elementary step HI_ad → H_ad + I_ad on the Mo(110) surface in the presence of 4.5 coadsorbed N(CH₃)₂ per nm², supercell area of 1.12 nm² by harmonic transition-state theory on RPBE//rev-vdW-DF2 (remark: the layer rearranges into a higher form than its reference, and a lower one may exist; any barrier to entering the layer is left out; the saddle is mainly another motion than the bond's breaking) => common logarithm of the reaction probability per surface collision from the gas phase at 300 °C, layer blocking not included -9.7
reaction CH₃CH₂I* → C₂H₅* + I* on Ru(0001) precovered with 4.9 C₂H₅ per nm², supercell area of 1.02 nm² by harmonic transition-state theory on optB88-vdW//rev-vdW-DF2 (remark: the same calculation in rev-vdW-DF2 missed its lab check on clean surfaces' barriers; the layer has a lower arrangement that the search missed; the program warned about an electronic state; the search may have missed a lower arrangement of the layer; any barrier to entering the layer is left out) => common logarithm of the reaction probability per surface collision from the gas phase at 300 °C, layer blocking not included 0.0
O₂* → 2 O* on PF₃-precovered Rh(111) (3.0 PF₃/nm²), supercell area of 1.01 nm² by harmonic transition-state theory on RPBE//rev-vdW-DF2 (remark: any barrier to entering the layer is left out) => common logarithm of the reaction probability per surface collision from the gas phase at 300 °C, layer blocking not included 0.0
Ir(acac)3* → Ir(CH₃C(O)CC(CH₃)O)(acac)2* + H* on CH₃-modified Ir(211) (CH₃ coverage 5.5 nm⁻²), 1.82 nm² cell, acac: acetylacetonate by harmonic transition-state theory on r²SCAN+rVV10//rev-vdW-DF2 (remark: the same calculation in rev-vdW-DF2 missed its lab check on clean surfaces' barriers; any barrier to entering the layer is left out; may be too fast, as any rise to the separated fragments isn't counted) => common logarithm of the reaction probability per surface collision from the gas phase at 300 °C, layer blocking not included -1.6